Task: estimate the DFT (LDA) result for Cu5Pd4 [Immm, No. 71].
Answer: DOS near EF (about ±0.4 eV) 0.625 states/eV per atom

Task: estimate the vdW-DF-cx result for the antimony oxysulfide (110) surface [Cmc21, No. 36] (t_film = 3.7 Å) (remark: doubtful: it includes the strain energy of another functional's geometry).
Answer: surface energy γ 0.5 J/m^2

Task: estimate the DFT (r2SCAN) result for the Cu3Nb2O8 (001) surface [P-1, No. 2] (t_film = 11.5 Å) (remark: not the ground state).
Answer: average distance from each atom to its closest neighbor 1.881 Å, slab thickness between the outermost nuclei 11.62 Å and closest atom–atom distance 1.814 Å

Task: estimate the B3LYP result for a neutral Hg antisite on the Te site (next to 2 Cd and 2 Hg) in Cd4HgS3Te2 [Cm, No. 8] (supercell of 30 atoms).
Answer: calculated largest gap near EF 1.546 eV and calculated gap between the highest occupied and lowest unoccupied levels 1.546 eV